First-principles data

## Q³ α-cristobalite SiO2(101) surface (4.9 SiOH nm⁻²), band of the O-H stretch of hydrogen-bonded OH bonded to Ge (the lower in wavenumber of 2 such; one mode per cell) at the reacting site after the step Ge-O-H* + Hf(NMe2)4 → Ge-O-Hf(NMe2)3* + HNMe2 (earlier: GeCl4 binds at O-H and loses Cl as HCl, then H2O replaces the grafted group's Cl with OH, releasing HCl (three times)), lateral cell size 1.6 nm²
rev-vdW-DF2 results
remark: not checked against measurements; the product may have lower forms
out-of-plane IR intensity per cell: 140 km/mol

## (10-10) surface of β-Si3N4 bearing 4.5 NH2 and 4.5 NH per square nanometer, band of the antisymmetric C-H stretch of CH3 bonded to N (the highest in wavenumber of 3 such; 5 modes per cell) at the reacting site after the step N-H* + Hf(NMe2)4 → N-Hf(NMe2)3* + HNMe2, lateral cell size 1.3 nm²
r²SCAN+rVV10 results
remark: not checked against measurements; the product may have lower forms
out-of-plane IR intensity per cell: 23 km/mol